DFT results

crystal & symmetry & system & functional & result \\
\hline
D022 TiAl3 & I4/mmm & Au substituting for Al (site 1 of 2), 1 in 27 & r2SCAN & unit-cell edge length a 3.839 Å; unit cell dimension c 8.546 Å; mean distance between the dopant and its 12 nearest neighbours 2.833 Å; relative change in mean atomic volume 0.596 % \\
monoclinic Al$_2$Ti$_2$GeO$_9$ & C2/m, no. 12 & F substituting for O (site 1 of 7), 1 in 18 & HSE06 & unit-cell edge length a 14.88 Å; cell parameter along the b axis 5.675 Å; unit cell dimension c 7.417 Å; mean distance between the dopant and its 3 nearest neighbours 2.124 Å; relative change in mean atomic volume 2.994 % \\
RuIr3 & I4/mmm & Co substituting for Ru, 1 in 8 & r2SCAN & unit-cell edge length a 3.821 Å; unit cell dimension c 7.646 Å; mean distance between the dopant and its 12 nearest neighbours 2.701 Å; relative change in mean atomic volume -0.414 % \\
cubic Ca$_6$Ag$_{16}$N & Im$\bar{3}$m, no. 229 & Zr substituting for Ca, 1 in 12 & r2SCAN & unit-cell edge length a 9.770 Å; average distance from the dopant site to its nearest neighbor 1.969 Å; relative change in mean atomic volume -0.302 % \\
Ca2LaCu & P4mm & - & r2SCAN & unit-cell edge length a 3.654 Å; unit cell dimension c 9.715 Å; density 3.618 g/cm^3; ⟨d$_{NN}$⟩ 3.233 Å; shortest interatomic distance 3.067 Å \\
orthorhombic Ta$_5$Si$_3$ & Fmmm, no. 69 & Pb substituting for Ta (11-fold site), 1 in 20 & r2SCAN & unit-cell edge length a 9.324 Å; cell parameter along the b axis 9.233 Å; unit cell dimension c 11.95 Å; mean distance between the dopant and its 11 nearest neighbours 2.945 Å; relative change in mean atomic volume 1.793 % \\
monoclinic CdSbSe$_2$I & C2/m, no. 12 & - & HSE06 & unit-cell edge length a 13.78 Å; cell parameter along the b axis 4.120 Å; unit cell dimension c 10.51 Å; density 5.779 g/cm^3; ⟨d$_{NN}$⟩ 2.731 Å; β angle of the conventional unit cell 91.46 degrees \\
orthorhombic Na$_2$PtTe$_2$ & Cmc2$_1$, no. 36 & - & r2SCAN & unit-cell edge length a 3.940 Å; cell parameter along the b axis 11.50 Å; unit cell dimension c 12.13 Å \\
tetragonal AuCuIn & I4/mmm, no. 139 & - & r2SCAN & unit-cell edge length a 3.960 Å; unit cell dimension c 13.62 Å; density 11.68 g/cm^3; ⟨d$_{NN}$⟩ 2.694 Å; shortest interatomic distance 2.642 Å \\
rhombohedral Hf$_2$AsP & R3m, no. 160 & Zr substituting for Hf (site 2 of 2), 1 in 26 & r2SCAN & unit-cell edge length a 3.680 Å; unit cell dimension c 19.21 Å; mean distance between the dopant and its 6 nearest neighbours 2.690 Å; relative change in mean atomic volume 0.150 % \\
tetragonal AgCuInGaSe$_4$ & I$\bar{4}$, no. 82 & Pb substituting for Cu, 1 in 4 & r2SCAN & unit-cell edge length a 6.009 Å; unit cell dimension c 11.53 Å; mean distance between the dopant and its 4 nearest neighbours 2.907 Å; relative change in mean atomic volume 5.235 % \\
cubic ZrNbMn$_2$ & Fm$\bar{3}$m, no. 225 & Ta substituting for Nb, 1 in 8 & r2SCAN & unit-cell edge length a 6.227 Å; mean distance between the dopant and its 8 nearest neighbours 2.693 Å; relative change in mean atomic volume -0.085 % \\